Ti3Fe3C in Fd-3m | r²SCAN | E_form: -0.41 eV atom⁻¹
LiMn2Sb2 in P-4m2 | r²SCAN | E_form: -0.23 eV atom⁻¹
LiAg2F4 in I-4 | HSE06 | E_form: -1.62 eV atom⁻¹
VWNF5 in P4cc | r²SCAN+rVV10 | E_form: -2.45 eV atom⁻¹
Sr2AsF in Pmmn | r²SCAN | E_form: -2.26 eV atom⁻¹
Rb2(OH)2·H2O in Cm | r²SCAN+rVV10 | E_form: -1.36 eV atom⁻¹
Hf3Ti2Os3 in P63/mcm | r²SCAN | E_form: -0.49 eV atom⁻¹
AgPb2SbTe4 in P4/mmm | r²SCAN | E_form: -0.22 eV atom⁻¹